Co2NiSi6 in P-3m1 by DFT-PBEsol -> density of states within about 0.2 eV of the Fermi level 0.230 states/eV per atom